Compound	Symmetry	Theory	Result
As4 Ca1 La3	Pm-3m, No. 221	r²SCAN+rVV10	interband part of Im ε(ω) at a photon energy of 3 eV 5.7; interband part of Im ε(ω) at a photon energy of 5 eV 8.2
ordered Rb1.5Na0.5NpSe3	C2/m, No. 12	r²SCAN+rVV10	hole effective mass at 2 degrees from the crystallographic a direction 3.9 m0; hole effective mass along the b axis 4.1 m0; hole effective mass at 2° from the c* axis 16 m0
Cu2 Gd2 Tl1	Cmmm, No. 65	r²SCAN	spectral reflectance R(λ) at 450 nm 47 %; spectral reflectance R(λ) at 550 nm 50 %; spectral reflectance R(λ) at 633 nm 51 %; spectral reflectance R(λ) at 650 nm 52 %
S1 Ta1 V1	P2_1/c, No. 14	r²SCAN	density of states at the Fermi level 0.51 per eV per atom